DFT results

- Nb2NiSi2 in Immm: r2SCAN interband part of Im ε(ω) at a photon energy of 0.5 eV 61, interband part of Im ε(ω) at a photon energy of 0.75 eV 45, interband part of Im ε(ω) at a photon energy of 1 eV 38, interband part of Im ε(ω) at a photon energy of 1.25 eV 34, interband part of Im ε(ω) at a photon energy of 1.5 eV 27, interband part of Im ε(ω) at a photon energy of 2 eV 19
- Sc4HfAl3 in P4/mmm: r2SCAN interband part of Im ε(ω) at a photon energy of 3 eV 15, interband part of Im ε(ω) at a photon energy of 5 eV 6.5
- Sr3Cu4Zn7 in C2/m: r2SCAN interband part of Im ε(ω) at a photon energy of 3 eV 5.4, interband part of Im ε(ω) at a photon energy of 5 eV 3.9
- CaAg2GaAl in #44: r2SCAN interband part of Im ε(ω) at a photon energy of 0.5 eV 30, interband part of Im ε(ω) at a photon energy of 0.75 eV 33, interband part of Im ε(ω) at a photon energy of 1 eV 21, interband part of Im ε(ω) at a photon energy of 1.25 eV 15, interband part of Im ε(ω) at a photon energy of 1.5 eV 20, interband part of Im ε(ω) at a photon energy of 2 eV 16
- Mg4AgIn5 in P4/mmm: r2SCAN interband part of Im ε(ω) at a photon energy of 3 eV 6.5, interband part of Im ε(ω) at a photon energy of 5 eV 1.4
- Y4Pd15Bi in #123: r2SCAN interband part of Im ε(ω) at a photon energy of 3 eV 20, interband part of Im ε(ω) at a photon energy of 5 eV 9.5
- GeTe (germanium telluride) in #156: r2SCAN+rVV10 interband part of Im ε(ω) at a photon energy of 0.5 eV 0.00, interband part of Im ε(ω) at a photon energy of 0.75 eV 0.00, interband part of Im ε(ω) at a photon energy of 1 eV 0.00, interband part of Im ε(ω) at a photon energy of 1.25 eV 0.07, interband part of Im ε(ω) at a photon energy of 1.5 eV 2.7, interband part of Im ε(ω) at a photon energy of 2 eV 5.7
- Sm3Ir2Si2 in #63: r2SCAN interband part of Im ε(ω) at a photon energy of 3 eV 13, interband part of Im ε(ω) at a photon energy of 5 eV 8.5
- SrCa2Pd2Pt7 in R-3m: r2SCAN interband part of Im ε(ω) at a photon energy of 3 eV 9.4, interband part of Im ε(ω) at a photon energy of 5 eV 4.9
- Eu2PtSi3 in #191: r2SCAN interband part of Im ε(ω) at a photon energy of 3 eV 12, interband part of Im ε(ω) at a photon energy of 5 eV 6.6
- CdBiSb in #1: r2SCAN+rVV10 interband part of Im ε(ω) at a photon energy of 0.5 eV 114, interband part of Im ε(ω) at a photon energy of 0.75 eV 92, interband part of Im ε(ω) at a photon energy of 1 eV 65, interband part of Im ε(ω) at a photon energy of 1.25 eV 51, interband part of Im ε(ω) at a photon energy of 1.5 eV 45, interband part of Im ε(ω) at a photon energy of 2 eV 26
- Y3HfRh4 in #123: r2SCAN interband part of Im ε(ω) at a photon energy of 0.5 eV 75, interband part of Im ε(ω) at a photon energy of 0.75 eV 37, interband part of Im ε(ω) at a photon energy of 1 eV 26, interband part of Im ε(ω) at a photon energy of 1.25 eV 20, interband part of Im ε(ω) at a photon energy of 1.5 eV 15, interband part of Im ε(ω) at a photon energy of 2 eV 9.1
- AuInSn in #131: r2SCAN interband part of Im ε(ω) at a photon energy of 3 eV 11, interband part of Im ε(ω) at a photon energy of 5 eV 3.4
- Sr3Au4Si4 in #71: r2SCAN interband part of Im ε(ω) at a photon energy of 3 eV 7.1, interband part of Im ε(ω) at a photon energy of 5 eV 7.1
- Pd5PtAu6 in #71: r2SCAN interband part of Im ε(ω) at a photon energy of 3 eV 12, interband part of Im ε(ω) at a photon energy of 5 eV 5.0
- Y3GaC in #74: r2SCAN interband part of Im ε(ω) at a photon energy of 3 eV 16, interband part of Im ε(ω) at a photon energy of 5 eV 7.0
- YSc2ZrS4 in #10: r2SCAN interband part of Im ε(ω) at a photon energy of 0.5 eV 89, interband part of Im ε(ω) at a photon energy of 0.75 eV 22, interband part of Im ε(ω) at a photon energy of 1 eV 9.9, interband part of Im ε(ω) at a photon energy of 1.25 eV 5.9, interband part of Im ε(ω) at a photon energy of 1.5 eV 3.9, interband part of Im ε(ω) at a photon energy of 2 eV 2.6
- Nb4MoRu3 in #47: r2SCAN interband part of Im ε(ω) at a photon energy of 0.5 eV 92, interband part of Im ε(ω) at a photon energy of 0.75 eV 56, interband part of Im ε(ω) at a photon energy of 1 eV 40, interband part of Im ε(ω) at a photon energy of 1.25 eV 33, interband part of Im ε(ω) at a photon energy of 1.5 eV 33, interband part of Im ε(ω) at a photon energy of 2 eV 42
- ScZrZn in #107: r2SCAN interband part of Im ε(ω) at a photon energy of 0.5 eV 62, interband part of Im ε(ω) at a photon energy of 0.75 eV 46, interband part of Im ε(ω) at a photon energy of 1 eV 40, interband part of Im ε(ω) at a photon energy of 1.25 eV 30, interband part of Im ε(ω) at a photon energy of 1.5 eV 21, interband part of Im ε(ω) at a photon energy of 2 eV 22
- Cu3Au4Zn2 in #12: r2SCAN interband part of Im ε(ω) at a photon energy of 3 eV 7.7, interband part of Im ε(ω) at a photon energy of 5 eV 4.8
- Au5Si in Cm: r2SCAN interband part of Im ε(ω) at a photon energy of 3 eV 10, interband part of Im ε(ω) at a photon energy of 5 eV 5.7
- Ca3Ni2Zn4 in C2/m: r2SCAN interband part of Im ε(ω) at a photon energy of 3 eV 7.3, interband part of Im ε(ω) at a photon energy of 5 eV 3.8
- WRu3 in P63/mmc: r2SCAN interband part of Im ε(ω) at a photon energy of 0.5 eV 135, interband part of Im ε(ω) at a photon energy of 0.75 eV 51, interband part of Im ε(ω) at a photon energy of 1 eV 43, interband part of Im ε(ω) at a photon energy of 1.25 eV 41, interband part of Im ε(ω) at a photon energy of 1.5 eV 43, interband part of Im ε(ω) at a photon energy of 2 eV 38
- Y3Os8B6 in Fmmm: r2SCAN interband part of Im ε(ω) at a photon energy of 0.5 eV 88, interband part of Im ε(ω) at a photon energy of 0.75 eV 57, interband part of Im ε(ω) at a photon energy of 1 eV 46, interband part of Im ε(ω) at a photon energy of 1.25 eV 34, interband part of Im ε(ω) at a photon energy of 1.5 eV 25, interband part of Im ε(ω) at a photon energy of 2 eV 18